Calculated properties

r2SCAN+rVV10//rev-vdW-DF2 run on elementary step CH2CO* → CH2* + CO* on RuAl(110) with mixed Al/Ru termination (remark: the same calculation in rev-vdW-DF2 missed its lab check; the saddle is mainly another motion than the bond's breaking; the slab's lower magnetic state isn't used) finished: activation barrier from the adsorbed reactant = 0.70 eV, energy of the transition state relative to the gas-phase reactant = -1.67 eV
r2SCAN+rVV10//rev-vdW-DF2 run on the reaction Pt(CH3)3(Cp)* → Pt(CH3)2(Cp)* + CH3* on Si-terminated PtSi(011) (axes b < a < c) precovered with 15.8 Si per nm², 1.58 nm² cell (remark: the same calculation in rev-vdW-DF2 missed its lab check on clean surfaces' barriers; the surface itself rearranges; the search may have missed a lower arrangement of the layer) finished: activation barrier from the adsorbed reactant = 0.87 eV, energy of the transition state relative to the gas-phase reactant = 0.20 eV